Simulation summary

compound, functional, Ni-C bond length in the transition state (breaking bond) [angstrom], "rigid-slab imaginary frequency at the first-order saddle point, given as a positive number [cm⁻¹]", net Bader charge of the adsorbate at the transition state [e], zero-point energy correction to the forward activation energy [eV]
the reaction Ni(CH2CHCH2)(Cp)* → Ni(CH2CHCH2)* + (Cp)* on Ni/Si-terminated NiSi(010) (axes b < a < c), rev-vdW-DF2, 2.44, 70, -1.37, -0.01
Ni(CH2CHCH2)* ⟶ Ni* + CH2CHCH2* dissociation on the Al-terminated (10-11) facet of Ni2Al3, rev-vdW-DF2, 3.35, 74, -2.48, -0.03